Simulation summary

- Ga2GeS [R-3m, No. 166], on the lattice of Sc2GeS: LDA DOS near EF (about ±0.2 eV) 0.436 states/eV per atom, average Fermi velocity 8.303 10⁵ m/s
- Cs2BaZn2Se3S [Cm, No. 8]: r²SCAN wavenumber of the lowest-lying optical phonon at the Brillouin zone centre (negative if imaginary) 39.51 1/cm